DFT results

Within vdW-DF-cx, monoclinic intermetallic Rh4CoNiAl6 (#12) is found to have a mean density of states in a window of roughly ±0.4 eV centred on E_F of 0.450 states/eV per atom.